Calculated properties

Task: estimate the PET-OMat-S (machine-learned potential) result for Ga₄SbPAs₂ (Pm, monoclinic) (1/1 superlattice).
Answer: volume 24.6 Å^3/atom

Q: What does DFT-PBE give for ordered AlP₀.₇₅As₀.₂₅ (Amm2, orthorhombic)?
A: The volume is 21.5 Å^3/atom.

Q: What does PET-OMAD-S (machine-learned potential) give for PtAg (Pmmn, orthorhombic) (4/4 superlattice)?
A: The volume is 15.7 Å^3/atom.

Task: estimate the PET-OMat-S (machine-learned potential) result for IrAlCu₂Ni₂Mo₂ (Pmmm, orthorhombic) (2/2 superlattice).
Answer: volume 13.2 Å^3/atom